SevenNet-l3i5 (machine-learned potential) predicts that InGa₅As₅Sb (P3m1) (+2.4% (0001) biaxial strain, out-of-plane dimension fixed) has an energy relative to the unstrained cell of 10.31 meV/atom and a mean in-plane stress, positive in tension of 2.497 GPa.